Simulation summary

Si(110):H with a single H on every topmost Si atom, intact adsorbed RuO4, 0.80 nm⁻² coverage
functional: r²SCAN on r²SCAN+rVV10 geometries
remark: at best metastable, as a reacted form is lower; a bond of the surface opens
change in the vacuum energy level from the adsorbate-free to the adsorbate-covered surface: 0.50 eV